| formula | symmetry | system | functional | result |
|---|---|---|---|---|
| Au$_2$ZnSiS$_4$ | #31 | -2.4% biaxial strain parallel to (001) | DFT-PBEsol | lowest ω$_{opt}$(Γ) (< 0 if imaginary) -27.06 cm^-1 |
| L10 VPt | - | - | DFT-r2SCAN | lowest ω$_{opt}$(Γ) (< 0 if imaginary) 171.6 cm^-1 |
| CaLaZnCu | #156 | - | DFT-PBEsol | lowest ω$_{opt}$(Γ) (< 0 if imaginary) 52.70 cm^-1; e-ph resistivity at 300 K (I ∥ ab) 89.68 micro-ohm cm; ρ$_{ph}$(300 K) along c 58.66 micro-ohm cm; EPC constant λ 0.342; 300 K electron mean free path 4.316 nm |
| monoclinic Ba$_2$BiSbO$_6$ | - | uniaxial strain ∥ [100]: +3%, transverse dimensions constant | DFT-r2SCAN | lowest ω$_{opt}$(Γ) (< 0 if imaginary) -48.94 cm^-1; ⟨ε$_∞$⟩ 4.948; mean long-wavelength refractive index 2.224 |